First-principles data

Q: What does r2SCAN+rVV10 give for Mg4Sb3As5 [Cm]?
A: The cell volume per atom is 23 Å^3/atom.

Q: What does r2SCAN give for ScAlSiO5 [Pna21]?
A: The cell volume per atom is 13 Å^3/atom.